Simulation summary

[r2SCAN] reduced-density amorphous InGaZnO4 (ρ = 5.53 g cm⁻³), O atom (bonded to 2 Ga and 1 Zn; 3.30 Å from the defect) at an O vacancy (charge 0; the missing O was bonded to 2 In and 2 Ga; nearest metals Ga at 1.8 Å, In at 1.9 Å, Ga at 2.4 Å, In at 2.6 Å and Ga at 3.4 Å) (remark: such values missed their lab check; a learned potential made the glass): oxygen-17 quadrupolar coupling C_Q = 4.53 MHz, quadrupole asymmetry parameter η = 0.58
[HSE06 on r²SCAN geometries] amorphous oxide of In and Ga in the atomic ratio 1:5, O atom (bonded to 3 Ga; 3.06 Å from the defect) at an O vacancy (charge +2; the missing O was bonded to 4 Ga; nearest metals Ga at 2.2 Å, Ga at 2.3 Å, Ga at 3.1 Å, Ga at 3.1 Å and Ga at 3.1 Å) (remark: such values missed their lab check; a learned potential made the glass; includes a lasting rearrangement of the glass): oxygen-17 quadrupolar coupling C_Q = 4.46 MHz
[HSE06 on r²SCAN geometries] amorphous oxide of In and Ga in the atomic ratio 1:2, O atom (of a hydroxyl; neighbours In at 2.14 Å (which has 5 O), In at 2.30 Å (5 O), Ga at 2.34 Å (6 O); H at 0.998 Å; 1.0 Å from the defect) at interstitial H (charge -1; as a hydroxyl; nearest metals In at 2.5 Å, In at 2.5 Å, In at 2.5 Å, Ga at 2.9 Å and Ga at 3.1 Å) (remark: such values missed their lab check; a learned potential made the glass; metals trap two of the electrons, and in HSE06 such forms are almost never as stable as charge +1; includes a lasting rearrangement of the glass; the sign means little, as η is near 1): oxygen-17 quadrupolar coupling C_Q = 4.31 MHz, quadrupole asymmetry parameter η = 0.73